DFT results

compound	symmetry	case	functional	remark	surface energy per unit area [J/m^2]
Ru2CoNiGe4	Cm	(010) surface, 9.3 Å film	BEEF-vdW	doubtful: it includes the strain energy of another functional's geometry	1.48
monoclinic Ga2AlBAs4	Cm, No. 8	(010) facet, 5.7 Å thick film	DFT-PBEsol	-	0.75